First-principles data

| Compound | Space group | System | Theory | Remark | Result |
|---|---|---|---|---|---|
| orthorhombic Ag1 Au1 Cu1 In2 Sn1 | Pmm2 | - | LDA | - | average volume per atom 20 Å³/atom |
| rhombohedral ordered Mg0.25Zn0.75Rh | R-3m | - | r²SCAN | - | cell parameter a 4.255 Å; unit-cell parameter c 20.83 Å |
| cubic F2 Hg3 S2 | I213 | neutral fluorine self-interstitial (F_i), 28-atom supercell, elemental reference states | GGA-PBEsol | - | E_f -0.2 eV |
| cubic V3Ni intermetallic | Pm-3n | tungsten dopant on a nickel site (W_Ni), 1 in every 8 substituted | MACE-MPA-0 (machine-learned potential) | - | substitution energy 0.7 eV |
| orthorhombic TaTi3C4 (tantalum titanium carbide) | Cmmm | neutral vacant titanium site (VTi) (site 1 of 2), 32-atom supercell, elemental reference states | r²SCAN | doubtful: the cell's symmetry or starting geometry may have kept it from a lower structure | E_f 8.2 eV |
| monoclinic CaZnAs (calcium zinc arsenide) | C2/m | (010) facet, film thickness 4.2 Å | HSE06 | - | E_vac − E_CBM 2.5 eV |
| PoBiBr | P3m1 | - | rVV10 | - | m_e* 0.11 mₑ |
| hexagonal AgIn3 intermetallic | P-6m2 | (11-20) facet, film thickness 6.5 Å | PET-MAD-S 1.6 (machine-learned potential) | doubtful: the cells may differ in a second way, such as a distortion that only some of them made, so their differences needn't come from the stated change | surface energy γ 0.4 J/m2 |
| rhombohedral LaScSe2 (lanthanum scandium selenide) | R-3m | (11-20) facet, film thickness 11.9 Å | mTASK | - | work function 1.5 eV |
| Nb5GaSb2 | C2/c | neutral Nb-on-Sb antisite, 32-atom cell, from the pure elements | PET-MAD-S 1.6 (machine-learned potential) | - | E_f 1.4 eV |
| Nb11Mo | C2/m | neutral Nb vacancy (site 5 of 5), 36-atom cell | HSE06 | - | density of states within about 0.4 eV of the Fermi energy 1.059 states/eV per atom |
| trigonal Sc3Pt2Ag3 intermetallic | P31m | neutral silver-on-platinum antisite (AgPt), 24-atom host supercell | r²SCAN | - | mean radial displacement of the defect's first coordination shell (positive outward) 0.027 Å; displacement d_max of the most displaced host atom 0.099 Å |
| alpha-Li7VN4 | - | neutral vanadium-on-lithium antisite (next to 4 Li, 4 N and 2 V), 48-atom host supercell | HSE06 | - | calculated occupied-unoccupied gap 2.031 eV |
| InGa2Al3Sb6 | Pm | Tl substituting for Ga (site 1 of 2), 1 in 8 | r²SCAN | - | cell parameter a 6.241 Å; unit-cell parameter b 4.413 Å; unit-cell parameter c 13.26 Å; ⟨d_NN⟩ (dopant site, 4-fold coordination) 2.847 Å; ΔV_atom/V_atom 1.037 % |
| laitakarite (Bi4Se3) | R-3m | vanadium dopant on a bismuth site (3-fold site), 1 in every 16 substituted | HSE06+D3(BJ) | doubtful: the moment doesn't fit the electron count, so bands are partly filled on this k-mesh | calculated occupied-unoccupied gap 0.000 eV; total spin magnetic moment of the cell 3.758 μB; highest spin moment of any atom 2.813 μB |
| InAl4PSb4 | I-4 | (100) surface, 4.8 Å film | r²SCAN | - | nearest-neighbor distance averaged over all atoms 2.635 Å; film thickness measured between the outermost atomic centers 3.831 Å; closest atom–atom distance 2.415 Å |
| Ti4MoCu3 | P4/mmm | neutral Cu vacancy (next to 6 Cu and 8 Ti), 32-atom cell, from the pure elements | SevenNet-0 (machine-learned potential) | - | E_f 0.9 eV |
| orthorhombic NbVO5 (niobium vanadium oxide) | Pnma | hafnium dopant on a vanadium site (Hf_V), 1 in every 4 substituted | HSE06 | doubtful: the moment doesn't fit the electron count, so bands are partly filled on this k-mesh | calculated largest eigenvalue gap in the neighborhood of the Fermi level 2.515 eV; calculated occupied-unoccupied gap 0.000 eV; total spin magnetic moment of the cell 0.500 μB; highest spin moment of any atom 0.218 μB |
| V2CS | R-3m | (11-20) surface, 7.6 Å film | GGA-PBEsol | - | work function 4.3 eV |
| KCl3 | P-1 | I substituting for Cl (4-fold site), 1 in 24 | HSE06 | - | calculated largest eigenvalue gap in the neighborhood of the Fermi level 3.105 eV; calculated occupied-unoccupied gap 3.105 eV |
| cubic ordered Hf0.5Zr0.5V2 | F-43m | molybdenum dopant on a hafnium site (Mo_Hf), 1 in every 4 substituted | HSE06 | - | density of states within about 0.4 eV of the Fermi energy 1.367 states/eV per atom |
| Sr3Si5 | P31m | neutral He interstitial, 24-atom cell | HSE06 | - | density of states within about 0.4 eV of the Fermi energy 0.236 states/eV per atom |
| rhombohedral As4 B1 Ga2 In1 | R3m | (11-20) facet, film thickness 5.9 Å | HSE03 | - | calculated minimum direct band gap 0.528 eV |
| monoclinic HfVO4 (hafnium vanadium oxide) | C2/m | (100) facet, film thickness 18.1 Å | GGA-PBEsol | - | magnetization M 0.2 μ_B/atom |
| rhombohedral CrCl3 | R-3 | sheet, 1 layer | r²SCAN | - | magnetization M 0.8 μ_B/atom |
| V7Sn | I4/mmm | (100) surface, 6.4 Å film | LDA | - | work function 5.0 eV |
| orthorhombic Nb3TaCo4Si4 (niobium tantalum cobalt silicide) | Pmm2 | - | GGA-PBEsol | - | magnetization M 0.1 μ_B/atom |
| monoclinic Pd3InSn intermetallic | C2/m | (100) facet, film thickness 19.4 Å | N12 | - | calculated E_gap 0.0 eV |
| monoclinic Al2 As1 In4 N5 | Cm | - | r2SCAN+rVV10 | - | density of states within about 0.4 eV of the Fermi energy 0.066 states/eV per atom |
| Cu3Au-type TiPt3 | - | scandium dopant on a platinum site (ScPt), doped with 16.7% scandium | r²SCAN | - | ⟨d_NN⟩ (dopant site, 12-fold coordination) 2.804 Å; ΔV_atom/V_atom 3.378 % |
| BaSrCuSi2O7 | P21 | - | r²SCAN | - | average volume per atom 15 Å³/atom |
| trigonal CsSrBiBr6 (cesium strontium bismuth bromide) | P312 | (11-20) facet, film thickness 3.8 Å | HISS | - | VBM depth below vacuum 7.5 eV |